displacement of 2 H2O from [Pd(C2H8N2)(H2O)2]²⁺(aq) by C2H8N2(aq) to form [Pd(C2H8N2)2]²⁺(aq), ligand, in any protonation state: ethylenediamine | PBE0-D3(BJ)/SMD//B3LYP-D4 with no outer waters (remark: the same calculation in ωB97M-V/SMD missed its lab check; the method's mean absolute error on like measurements is 10.0 log units) | common logarithm of the equilibrium binding constant at 25 °C: 26.6
[Mo(H2O)6]³⁺(aq) + C2H4O7P2⁴⁻(aq) ⇌ [Mo(C2H5O7P2)(OH)(H2O)3]⁻(aq) + 2 H2O, ligand, in any protonation state: 1-hydroxyethane-1,1-diphosphonate | ωB97M-V/C-PCM//B3LYP-D4 with no outer waters (remark: the same calculation in ωB97M-V/SMD missed its lab check) | common logarithm of the equilibrium binding constant at 25 °C: 77.0